the reaction CH3I* → CH3* + I* on Mo(321) was studied in RPBE//rev-vdW-DF2, where its activation energy (Ea) relative to the adsorbed reactant state equals 0.25 eV and its saddle-point energy with respect to the gaseous reactant equals -0.42 eV.
Within r²SCAN+rVV10//rev-vdW-DF2, the elementary step Ru(C2H4)Cl(CO)3* + * → RuCl(CO)3* + C2H4* on Ru(0001) (remark: the same calculation in rev-vdW-DF2 missed its lab check; a ligand is bound by another atom than usual; only an estimate, as no saddle converged) is found to have an activation energy (Ea) relative to the adsorbed reactant state of 0.95 eV.